First-principles data

## hexagonal Nb4Se3S in P-6m2, No. 187, pressurized to 5 GPa
PBEsol results
mean atomic volume: 16.4 Å^3/atom